CuO, (101) film, about 8 Å thick / PBEsol / density of states within about 0.2 eV of the Fermi level: 0.694 states/eV per atom
PdNiGe$_2$(100) slab (Pmn2$_1$), t$_{film}$ = 5.3 Å / PBEsol / calculated band gap: 0.00 eV
TaAl12 (Im-3), (001) surface, 11.5 Å film / r2SCAN / work function: 4.19 eV
Sc$_2$InGaO$_6$ (R3), cadmium incorporated on the gallium sublattice ($\mathrm{Cd_{Ga}}$), 1 out of 4 / PET-OMat-S (machine-learned potential) / substitution energy: 3.06 eV
Pt3NiAl4 (R3), under -0.5% of biaxial strain in the (0001) plane ({111} on the underlying cubic axes) / r2SCAN (remark: doubtful) / density of states within about 0.4 eV of the Fermi level: 0.177 states/eV per atom
Ga$_2$NP (P3m1), neutral nitrogen-site vacancy ($\mathrm{V_{N}}$) (site 1 of 3), 36-atom supercell, referenced to the pure elements / PBEsol / formation energy: 2.90 eV
Al$_2$GeSiO$_7$(010) slab (Cm), t$_{film}$ = 11.8 Å / LAK / ionization potential: 7.53 eV
2H-WTe$_2$, atomically thin sheet, 1-layer / rVV10 / electron effective mass: 0.32 m_e